Calculated properties

Task: estimate the PET-OMat-S (machine-learned potential) result for MnGa4 [Im-3m] (-1.2% biaxial strain in the (001) plane).
Answer: V/N 17.4 Å3/atom

Q: What does PBE+D3(BJ) give for monoclinic HfSn₃S₃Se₅ [Pm] (-1.5% (001) biaxial strain)?
A: The V/N is 23.9 Å3/atom.

Task: estimate the r2SCAN result for tetragonal GeSc₂Se₂Te₂ [I4̄m2] (-1.2% (001) biaxial strain).
Answer: V/N 25.7 Å3/atom

Task: estimate the PET-OMAD-S (machine-learned potential) result for monoclinic ordered Sc₀.₆Al₀.₄N [C2/m] (-1.5% (100) biaxial strain).
Answer: V/N 9.9 Å3/atom

Q: What does PET-OMat-S (machine-learned potential) give for CuPt-type In₀.₅Al₀.₅P?
A: The formation energy per atom is -0.40 eV atom⁻¹.

Q: What does HSE06@PBE give for a two-dimensional (2D) nanosheet of ordered Hf₀.₅Zr₀.₅S₂ (in-plane εxx = εyy = +2%)?
A: The calculated energy gap is 2.33 eV.

Task: estimate the LAK result for tetragonal CuSn₃O₄ [P4mm].
Answer: density of electronic states g(E) within roughly 0.2 eV on either side of the Fermi level 0.191 states/eV per atom

Task: estimate the PET-OMAD-S+D3(BJ) (machine-learned potential) result for monoclinic ordered Mg₀.₂₅Cd₀.₂₅Zn₀.₅Te [Pm] (-0.75% (001) biaxial strain).
Answer: strain-induced change in total energy 0.786 meV/atom and direction-averaged in-plane stress σip (positive for tension) -0.568 GPa

Q: What does PBE give for Rb2NiTe2 [Immm] (+1% uniaxial strain along [010])?
A: The longest center-to-vertex distance in the Rb coordination polyhedron is 4.711 angstrom and the avg. transverse strain εT is -0.212 %.

Q: What does PBEsol give for hexagonal Rh₂Al₅ [P6₃/mmc]?
A: The V/N is 15.0 Å3/atom.

Q: What does r²SCAN+rVV10 give for hexagonal gallium monophosphide (GaP) [P6₃/mmc]?
A: The bulk modulus B is 43 GPa.
In the lab, GaP (zincblende, F-43m) shows a bulk modulus of 88 GPa.

Task: estimate the PBEsol result for orthorhombic Hf₂ZrTaO₈ [Pmm2] (+0.5% (001) biaxial strain) (remark: doubtful).
Answer: density of electronic states g(E) within roughly 0.4 eV on either side of the Fermi level 0.291 states/eV per atom

Task: estimate the HSE06@PBE result for GaAlTeO6 [P-421m].
Answer: calculated energy gap 3.00 eV

Q: What does PBEsol give for orthorhombic Hf₃CoRu₂B₃ [Amm2] (+2% (100) biaxial strain) (remark: doubtful)?
A: The strain-induced change in total energy is 13.95 meV/atom.

Task: estimate the r2SCAN result for cubic CoFe [Pm3̄m].
Answer: net spin moment 2.41 Bohr magnetons per atom
Measurements on CoFe (Pm-3m) find a saturation moment per atom of 2.35 μB (CuZn type, 0 K, ordered state).

Q: What does r2SCAN give for BaVS3 [P63/mmc] (on the lattice of BaHfS3)?
A: The net spin moment is 0.20 Bohr magnetons per atom.